DFT results

| Formula | Symmetry | System | Method | Remark | Result |
|---|---|---|---|---|---|
| Sn2CuIn | P4/mmm | - | BLYP | - | electronic DOS in a window of about ±0.2 eV centered on the Fermi energy 0.480 states/eV per atom; ⟨vF⟩ 9.440 10⁵ m/s |
| AgBTe₂ | #12 | - | r²SCAN+D3(BJ) | - | calculated band gap 0.00 eV |
| Ag₃Al₄Cu | #123 | - | r2SCAN | - | ρ_calc 6.565 g/cm^3; average nearest-neighbor distance ⟨dNN⟩ 2.744 Å; unit-cell parameter a 2.835 Å; lattice constant c 15.59 Å; average distance from the Cu site to its 8 nearest neighbors 2.592 Å |
| carbon dioxide (CO₂) | #136 | - | rVV10 | - | calculated band gap 6.22 eV |
| Ge₂Ni₃Pt | #99 | - | PET-OMat-S (machine-learned potential) | - | V/N 13.3 Å³ per atom |
| ordered In₀.₅Al₀.₅As₀.₇₅Sb₀.₂₅ | #160 | +2% axial strain in the [11̄00] direction | SG4 | without LO-TO splitting | highest Γ-point phonon frequency 344 cm^-1 |
| Ir₇Rh | #225 | - | GFN1-xTB (tight binding) | - | bulk modulus 211 GPa |
| AuCuRuV | #47 | - | PBEsol | without LO-TO splitting | highest Γ-point phonon frequency 241 cm^-1 |